Simulation summary

## the reaction MoCl4* → MoCl3* + Cl* on Mo/Si-terminated tetragonal MoSi2(110)
RPBE//rev-vdW-DF2 results
ETS − EIS, with the adsorbed reactant as initial state: 0.57 eV
transition-state energy referenced to the vapour-phase reactant: -2.51 eV

## 4H-CSi (space group P63mc), Tc on the Si site, 4H polytype, charge +1, spin 1, on the quasi-cubic site of Si, about C3v symmetry, nucleus: Tc with 4 C at 1.97 to 1.99 Å, part of the defect and with the most spin
HSE06 results
atomic spin population (Voronoi partitioning): 1.572 electrons
integrated s spin density inside the atomic PAW sphere: 0.010 electrons
p-orbital spin population in the atom's PAW sphere: -0.006 electrons
d-projected spin magnetization within the atom's PAW sphere: 1.460 electrons
atomic f spin population ρf (PAW sphere): -0.001 electrons